Compound & Case & Method & Remark & Calculated mean energy of the majority-spin V d level in the gap relative to the VBM [eV] & Calculated bottom edge of the V d level (majority spin) in the gap relative to the VBM [eV] & Calculated top of the majority-spin V d level in the gap above the valence band edge [eV] & Occupancy of the majority-spin V d-like gap state [%] & Localisation on the V atom of the majority-spin in-gap V d band [%] \\
\hline
V-substituted β-Ga$_2$O$_3$ (C2/m, V on Ga sites, V/(V+Ga) = 4.17 at.%, 1.6×10²¹ cm⁻³) & neutral dopants periodically arranged on C$_s$ sites with 6-fold oxygen coordination, undoped lattice constants from r2SCAN, SOC omitted & HSE06 on r²SCAN geometries & not checked against measurements & 1.54 & 1.39 & 1.68 & 100 & 81 \\